Simulation summary

formula & space group & functional & shear modulus [GPa] & E [GPa] & transverse contraction ratio & crystal density [g/cm3] & modulus of hydrostatic compression [GPa] & elastic anisotropy index Aᵁ \\
\hline
MnRuY & Imma, #74 & r2SCAN & 34.0 & 92.7 & 0.36 & 7.50 & 111 & 0.70 \\
CuO7V2Zn & C2, #5 & r2SCAN & 32.0 & 82.7 & 0.29 & 3.92 & 57.2 & 1.6 \\
TlCu2Se2 & I4/mmm & r2SCAN & 17.5 & 46.3 & 0.32 & 7.64 & 42.3 & 0.27 \\
half-Heusler AuSnY & F-43m, #216 & r2SCAN & 45.8 & 117 & 0.28 & 8.95 & 89.0 & 0.04 \\
Ir2CrGa & I4/mmm & r2SCAN & 126 & 324 & 0.29 & 15.3 & 253 & 0.54 \\
V7O13 & P1 & r2SCAN+U & 98.1 & 252 & 0.29 & 4.65 & 196 & 0.28 \\
CaSe2 & Pa-3 & r2SCAN+rVV10 & 14.8 & 39.8 & 0.35 & 3.93 & 43.4 & 0.25 \\
Co7Mg4P6 & Im-3m, #229 & r2SCAN & 115 & 280 & 0.21 & 5.64 & 163 & 0.01 \\
InMg2Y & P4/mmm, #123 & r2SCAN & 30.3 & 76.0 & 0.25 & 4.30 & 51.1 & 2.9 \\
Ni4Pt3V & I4/mmm, #139 & r2SCAN & 99.8 & 261 & 0.31 & 14.3 & 225 & 0.70 \\
BBaCaFO3 & Cm, #8 & r2SCAN & 24.3 & 66.0 & 0.36 & 4.13 & 77.7 & 3.0 \\
Ba4CoNbO8 & Cmmm, #65 & r2SCAN+U & 49.0 & 127 & 0.29 & 6.21 & 101 & 0.21 \\
CF2Ho2 & P-3m1, #164 & r2SCAN & 80.5 & 201 & 0.25 & 8.83 & 132 & 0.22 \\
Ag2MgSn & P4/mmm, #123 & r2SCAN & 23.3 & 63.5 & 0.36 & 7.67 & 75.0 & 0.06 \\
BiCoO6Pt & P-31c, #163 & r2SCAN+U & 84.2 & 209 & 0.24 & 9.14 & 127 & 0.64 \\
ordered LaTe0.2S0.8 & Immm, #71 & r2SCAN+rVV10 & 38.2 & 98.7 & 0.29 & 5.86 & 79.5 & 2.9 \\